Calculated properties

r²SCAN+rVV10 gives GeH₄ on pristine rutile-type TiO₂(110) (non-dissociative adsorption, θ = 0.87 nm⁻²) (remark: at best metastable, as a reacted form is lower in r2SCAN+rVV10) a distortion energy of the surface on adsorption of 0.03 eV, an energy cost of distorting the adsorbate from its free geometry to its adsorbed geometry of 0.01 eV, an interaction term of the adsorption energy, with adsorbate and surface in their deformed geometries of -0.52 eV, a non-local dispersion part of the adsorption energy of -0.22 eV, a ΔZPE_ads of 0.05 eV and an ω_max of the adsorbate (harmonic) of 2216 cm⁻¹.
binary-encounter-Bethe (BEB) theory on G0W0 levels//ωB97X-D3(BJ) predicts that gaseous InEtCl2 (name: dichloro(ethyl)indium) (remark: not checked against measurements) has a total ionization cross section at an incident electron energy of 12 eV of 0.377 Å², a total ionization cross section at an incident electron energy of 15 eV of 2.53 Å², a total ionization cross section at an incident electron energy of 20 eV of 6.49 Å², a total ionization cross section at an incident electron energy of 30 eV of 11.8 Å², a total ionization cross section at an incident electron energy of 50 eV of 16.0 Å² and a total ionization cross section at an incident electron energy of 70 eV of 16.9 Å².
r²SCAN + Landauer transport predicts that O solute at the fcc Rh Σ5 (001) twist boundary (interstitial occupancy, solute areal density of 1.38×10¹⁴ cm⁻²) (remark: this method missed its lab check on pure metals' clean boundaries; may not be converged) has an additional specific resistance due to the solute of 0.007 fΩ m², an AR of 0.405 fΩ m², a mean reflection coefficient for electrons of 49.1 % and an areal Landauer conductance of 1.211 ×10¹⁵ S/m².
LAK on r²SCAN geometries predicts that Zn₂SnO₄ (P₄₁₂₂) with W at 1.5×10²¹ cm⁻³ on 12.5% of Sn sites (periodic dopants in the neutral charge state, lattice vectors of the r2SCAN-relaxed undoped host, spin-orbit effects omitted) (remark: the same calculation in HSE06 missed its lab check; dopant states pin the Fermi level, so the carrier count is an estimate) has an optical effective mass along the c axis (undoped host, rigid bands, same electron concentration) of 0.304 m_0 and a free-carrier optical mass for light polarized perpendicular to c (rigid-band host, equal electron concentration) of 0.299 m_0.
r2SCAN predicts that an O atom (bonded to 1 In, 2 Ga and 1 Zn; 2.51 Å from the defect) at an O vacancy (charge +2; the missing O was bonded to 2 In, 1 Ga and 1 Zn; nearest metals In at 2.3 Å, Zn at 2.3 Å, In at 2.9 Å, Ga at 2.9 Å and Ga at 3.4 Å) in amorphous InGaZnO_x (In/Ga/Zn molar ratio 2/3/1) (remark: not checked against measurements; a learned potential made the glass; without the cell's charged background, about 0.2 eV higher per unit of positive charge; with the core hole its sign may differ) has an initial-state chemical shift of the O 1s binding energy from its mean in the defect-free film of 0.55 eV and a defect-induced initial-state shift in the O 1s binding energy of the same atom of 0.54 eV.
rev-vdW-DF2 predicts that a parallel bilayer of MgBr2 on HfSe2 in AbC CaB stacking (sites lettered from the bottom, anions in capitals, strained to a common lattice) (remark: not checked against measurements) has an electrostatic potential difference (vacuum above minus vacuum below) of 111.5 mV.
DD-PBE0 on HSE06 geometries gives Bi_{Si} in β-silicon nitride (charge 0, spin 1/2, about Cs symmetry, nucleus: Bi with 4 N at 2.09 to 2.11 Å, part of the defect, 2.11 Å from the atom with the most spin) (remark: this charge is never the stable one; the isotropic part lacks core polarization) an isotropic ²⁰⁹Bi hyperfine coupling a of 24915 MHz and an anisotropic ²⁰⁹Bi hyperfine constant b (A∥ = a + 2b) of -38.7 MHz.
r²SCAN-D4//ωB97X-D3(BJ) gives the gas-phase oxidative addition of HF to PtCl₂(CO)₂ to form PtHCl₂F(CO)₂ (remark: the same calculation in ωB97M-V missed its lab check on activation energies; a far lower saddle may exist) an enthalpy of activation at 298 K (singlet pathway, from separated reactants) of 264.9 kJ/mol.
transition-state theory with Eckart tunneling on PBE0-D3(BJ)//ωB97X-D3(BJ) predicts that the gas-phase proton-transfer reaction Mo(CH₃O)Cl₄ + CH₃OH → Mo(CH₃O)₂Cl₃ + HCl (remark: the same calculation in ωB97M-V missed its lab check on rates; overstated, as the saddle lies below the reactants) has a common logarithm of the high-pressure limiting rate coefficient in cm³ molecule⁻¹ s⁻¹ at 100 °C of -13.5, a common logarithm of the high-pressure limiting rate coefficient in cm³ molecule⁻¹ s⁻¹ at 200 °C of -13.8, a common logarithm of the high-pressure limiting rate coefficient in cm³ molecule⁻¹ s⁻¹ at 300 °C of -14.0 and a common logarithm of the high-pressure limiting rate coefficient in cm³ molecule⁻¹ s⁻¹ at 400 °C of -14.1.
HSE06 on r²SCAN+rVV10 geometries gives the polar Pca2₁ phase of ZrO₂ with 6.25 cat.% Mg and compensating vacancies on 3.12% of O sites (lattice-matched to the polar phase's (001) plane under -2% biaxial strain, own minimum-energy orientation, cation disorder from a single Zr₃₀Mg₂O₆₂ SQS) (remark: not checked against measurements) a calculated energy band gap (counting any defect levels) of 5.22 eV.
HSE06 predicts that N on O's site near the interface of amorphous HfO2 on amorphous InGa3Zn2O8 (5.5 Å into the amorphous HfO2 from interface 1, at a site bonded to 4 Hf) (remark: one site in one model; a metastable level; includes a wider rearrangement of the stack; this method missed its lab check; includes rebonding) has a vertical transition level relative to the a-InGa₃Zn₂O₈ valence band maximum, q = 0 → +1 of 0.58 eV, a Franck-Condon relaxation energy in charge state +1 after the vertical transition from 0 of 1.92 eV and a ΔQ = (Σ m_i ΔR_i²)^½ between charge states +1 and 0 of 15.4 amu^½ Å.
PBEsol + harmonic transition-state theory on rescaled r²SCAN geometries and vibrations gives Cl migration by the interstitial mechanism in TiAlN2 (I41/amd) (at rest Cl takes a site of N and pushes that atom out, in the fastest direction, within the (001) plane) (remark: not checked against measurements; the small cell strains the interstitial, raising its energy; the small cell strains the saddle, raising its energy; a lower path may have been missed; most of the impurity would be trapped at vacancies, so a measured diffusivity would be lower) a common logarithm of the diffusion constant in m² s⁻¹ at 100 °C of -56.1, a common logarithm of the diffusion constant in m² s⁻¹ at 400 °C of -34.5, a common logarithm of the diffusion constant in m² s⁻¹ at 800 °C of -24.5, a diffusion E_a (local Arrhenius slope, 400 °C) of 3.59 eV and a base-10 logarithm of the Arrhenius prefactor for diffusion in m²/s at 400 °C of -7.6.
PBEsol ΔSCF on r²SCAN+rVV10 geometries gives a surface O atom (bonded to Si, and to Hf of the adsorbate; 3.2 Å below the adsorbate-free surface's top heavy atom) beside reacted Hf(OMe)4 (turned into C4H13HfO4 (with H from the slab, on O)) on OSiMe3- and OH-terminated amorphous SiO₂ (2.1 and 2.1 per nm², respectively) (adsorbate coverage of 0.69 per nm²) (remark: its lab check passed, but had no case like this; one small patch, and a learned potential made the glass; the surface is metastable, as it has a lower form; other products may be lower) an E_B(O 1s) (adsorbate-free surface E_vac = 0, calibrated to one experimental line) of 535.47 eV and an E_B(O 1s) − E_B(substrate O 1s) of -2.08 eV.
r²SCAN-D4/SMD//B3LYP-D4 gives the aqueous cleavage of the Si-N bond of Si(OSi(OH)3)(OH)2-NHSiH3 (a cluster model of nitride with silica on it) by HF with HCl (associative mechanism, 3 additional explicit waters, preformed etchant complex at 1 mol/L) (remark: this method missed its lab check) a G(reactant complex) − G(separated reactants) at 25 °C of -5.0 kJ/mol, a ΔG_TS1 referenced to the separate reactants (Si–F bond making and H transfer, T = 25 °C) of 9.8 kJ/mol, a G_rel of the intermediate (adduct, 25 °C, separated reactants as reference) of -32.6 kJ/mol, a ΔG of TS2 vs. separated reactants (Si–N cleavage, 25 °C) of -10.3 kJ/mol and a Gibbs free energy change from the separated reactants to the product complex at 25 °C of -77.3 kJ/mol.
PBEsol on rescaled r²SCAN geometries predicts that a freestanding [110]-oriented nanowire, 0.44 nm in diameter, of cubic rhodium silicide (No. 198) (longitudinal transport at 300 K, one 8-atom Rh₄Si₄ unit per period) (remark: not checked against measurements; partly reconstructed from the ideal cut; run without spin, though it may be magnetic) has a ballistic conductance G_b with E_F shifted by -0.1 eV of 1.52 G₀.
r²SCAN ΔSCF on r²SCAN+rVV10 geometries predicts that a C atom (bonded to O and Ru) of intact adsorbed tricarbonyl(1,3-cyclohexadiene)ruthenium on O-covered Mo(110) (0.50 ML, threefold sites, 2×1) (adsorbate coverage of 0.89 per nm²) (remark: not checked against measurements; a bond of the surface opens) has a core-level C 1s binding-energy shift (relative to C bonded to O and Ru in gaseous Ru(chd)(CO)3, after adding the adsorbate-free surface's work function) of -1.70 eV and an initial-state part of the C 1s shift (relative to C bonded to O and Ru in gaseous Ru(chd)(CO)3, after adding the adsorbate-free surface's work function) of 0.82 eV.
HSE06 (partly with r²SCAN force constants) + T-matrix predicts that Pb_{Ga} in rhombohedral indium gallium zinc oxide (No. 160) (ordered host, defect in charge state +1) (remark: not checked against measurements; the defect's scattering is probably a little low; a charged defect's resonance can depend on the cell's size; the real, disordered material conducts heat much less well) has a lowest phonon scattering resonance frequency (sharp or broad) from phase-shift analysis of 2.5 THz.
DD-RSH-CAM gives Asᵢ in orthorhombic PZO (remark: this charge state isn't settled) a shortest As–O bond length, q = +5 of 1.76 angstrom, a shortest As–O bond length, q = +3 of 1.74 angstrom, a shortest As–O bond length, q = +2 of 1.78 angstrom, a shortest As–O bond length, q = +1 of 1.83 angstrom, a shortest As–O bond length, q = -1 of 2.10 angstrom and a shortest As–Pb bond length, q = -3 of 2.71 angstrom.
harmonic transition-state theory on rev-vdW-DF2 predicts that the dissociation of adsorbed CoH(PF₃)₄ into adsorbed CoH(PF₃)₃ and PF₃ on the Co/Si-terminated CoSi(100) surface already bearing 2.6 PF₃ per nm² (supercell area of 1.56 nm²) (remark: this method missed its lab check on clean surfaces' barriers; an earlier saddle may be higher; may be too fast, as any rise to the separated fragments isn't counted) has a log₁₀ of the forward rate constant k_f (s⁻¹) at 200 °C of 12.1, a log₁₀ of the forward rate constant k_f (s⁻¹) at 300 °C of 12.2 and a log₁₀ of the forward rate constant k_f (s⁻¹) at 400 °C of 12.3.
r²SCAN with half a core hole predicts that an O atom (neighbours Ga at 1.83 Å (which has 5 O), Ga at 1.89 Å (5 O), In at 2.24 Å (6 O)) in amorphous InGaZnO_x (In/Ga/Zn molar ratio 1/2/1) (pristine structure from quench run 8, 1 eV line broadening, absolute energy scale set by the measured peak of ZnO) (remark: such values missed their lab check; a learned potential made the glass) has an O K-edge absorption threshold (taken at a cross-section of 0.25 Mb) of 532.50 eV, an E_centroid (O K-edge XAS, 528–548 eV) of 538.95 eV, a X-ray absorption peak energy E_p (O K edge, 1st of 2 peaks) of 534.7 eV and an energy of the 2nd of 2 peaks in the O K-edge XANES of 536.8 eV.
r2SCAN predicts that an In atom (bonded to 5 O; 3.30 Å from the defect) at an O vacancy holding one H (charge -1; as H on metal; the missing O was bonded to 1 In, 1 Ga and 1 Zn; nearest metals Ga at 1.5 Å, In at 1.8 Å, Zn at 2.1 Å, In at 3.6 Å and In at 3.6 Å) in amorphous InGaZnO_x (In/Ga/Zn molar ratio 2/1/1) (remark: such values missed their lab check, which had only other elements; a learned potential made the glass; it may ionize in a larger cell; metals trap two of the electrons, and in HSE06 such forms are almost never as stable as charge +1) has a nuclear quadrupole interaction constant C_Q(¹¹⁵In) of 243 MHz and an electric field gradient asymmetry parameter of 0.23.
r²SCAN + harmonic transition-state theory gives argon hopping between interstitial positions in hexagonal ruthenium (No. 194) (fastest in-plane direction within (001), 1 bar Ar, dilute limit, no compound formation) (remark: not checked against measurements; the small cell strains the interstitial, raising its energy; the small cell strains the saddle, raising its energy) a common logarithm of the permeability coefficient in atoms per metre per second at 100 °C of -187.8, a common logarithm of the permeability coefficient in atoms per metre per second at 400 °C of -97.3 and a common logarithm of the permeability coefficient in atoms per metre per second at 800 °C of -55.4.
transition-state theory on rev-vdW-DF2//r²SCAN+rVV10 gives the reaction H(g) + CH3* → CH4(g) (abstraction by a radical) at a surface Si atom on otherwise H-passivated 4H-SiC(112̄0) (C-H at a neighbouring site, 1.07 nm² periodic surface cell) (remark: r2SCAN+rVV10 missed its lab check on barriers) a log10 r (r in s⁻¹ per free site), from the gas phase at 1 Torr and 1100 °C of 2.9, a log10 r (r in s⁻¹ per free site), from the gas phase at 1 Torr and 1350 °C of 3.3 and a log10 r (r in s⁻¹ per free site), from the gas phase at 1 Torr and 1600 °C of 3.6.
PBEsol ΔSCF on r²SCAN+rVV10 geometries predicts that an F atom (in F4Mo; bonded to Mo, and to Al of the surface; F-Mo 2.24 Å, F-surface Al 1.78 Å) of reacted MoF6 (split into F4Mo (on Al and N) and 2 × F (on Al)) on clean (101̄0)-oriented AlN surface (adsorbate coverage of 1.08 per nm²) (remark: its lab check passed, but had no case like this; other products may be lower) has an E_B(F 1s) (adsorbate-free surface E_vac = 0, calibrated to one experimental line) of 690.37 eV.
LAK on r²SCAN geometries gives an O atom (bonded to 3 In at 2.06 to 2.17 Å) in amorphous indium zinc oxide with an atomic In:Zn ratio of 5:1 (no defects, quench #4) (remark: such values missed their lab check; a learned potential made the glass) a ¹⁷O C_Q of 3.86 MHz.
LAK ΔSCF on r²SCAN geometries gives a Ga atom (with a share of the trapped electrons; neighbours O at 1.88, 1.90 and 1.97 Å; nearest metal Ga at 2.49 Å; 1.21 Å from the defect) at an O vacancy (charge 0; the missing O was bonded to 3 Ga; nearest metals Ga at 1.2 Å, Ga at 1.7 Å, Ga at 2.6 Å, Ga at 3.1 Å and Ga at 3.1 Å) in amorphous gallium zinc oxide with an atomic Ga:Zn ratio of 5:1 (remark: not checked against measurements; a learned potential made the glass; includes a lasting rearrangement of the glass) a ΔBE(Ga 2p) relative to the Ga mean in the defect-free film of -0.26 eV.
r²SCAN+rVV10 predicts that the reaction N-H* + Sn(NMe2)4 → N-Sn(NMe2)3* + HNMe2 (first ligand exchange) on TiN(111), with a full layer of NH in the places of the next N (0.93 nm² supercell) (remark: a structure isn't fully relaxed; the saddle covers only part of the step) has a d(H–N) at the TS (bond formed) of 1.25 angstrom, a d(Sn–N) at the TS (bond formed) of 4.31 angstrom, a R(N-H) in the transition-state geometry, bond broken of 1.35 angstrom, a R(Sn-N) in the transition-state geometry, bond broken of 2.25 angstrom and a ν_i(TS), lower bound of 1136 cm⁻¹.
r2SCAN gives crystalline BAs (F-43m) containing 3.12 Ge_As impurities per hundred As sites (1.1×10²¹ cm⁻³) (periodic dopants in the neutral charge state, lattice vectors of the r2SCAN-relaxed undoped host, spin-orbit effects omitted) (remark: not checked against measurements) an Ω_cell × rms hole–dopant matrix element M_kk′ for k and k′ 0.66 Å⁻¹ apart at 0.48 eV from the band edge of 56 eV Å³.
HSE06 gives the (In_{Zn} + V_{O}) complex in zincite (zinc oxide) (M_tot = 0 μ_B at q = +3, M_tot = 1 μ_B at q = +2, metastable state at q = +3) (remark: one charge is never the lowest (negative U); the pair isn't bound at some charges; one vibration describes it poorly; from an extrapolated curve; such barriers missed their lab check, and real ones can be far lower) an electron capture barrier E_b (classical, CCD, initial charge state q = +3) of 0.13 eV.
r²SCAN+rVV10 predicts that Se-site Cl in free-standing InSe single layer (remark: such values missed their lab check) has a (+1/−1) transition level above the valence band of 1.68 eV, a (+1/−1) transition level below the conduction band of 0.39 eV and a CTL (+1/-1) w.r.t. vacuum of -4.59 eV.
LAK on r²SCAN geometries predicts that an O atom (bonded to 4 Zn; 2.82 Å from the defect) at an O vacancy (charge 0; the missing O was bonded to 1 In, 1 Ga and 2 Zn; nearest metals Ga at 1.6 Å, Zn at 1.7 Å, In at 2.1 Å, Zn at 2.6 Å and Ga at 3.3 Å) in amorphous In-Ga-Zn oxide (In:Ga:Zn = 1:1:4) (remark: such values missed their lab check; a learned potential made the glass) has a ¹⁷O C_Q of 2.60 MHz.
ωB97M-V//ωB97X-D3(BJ) predicts that the product complex of the gas-phase protolysis Rh(EtCp)(CO)2 + CH3OH → Rh(CH3O)(CO)2 + EtCpH (singlet; EtCpH: 1-ethylcyclopentadiene) (remark: not checked against measurements) has a H − H(separated reactants) at 298 K of 71.4 kJ/mol.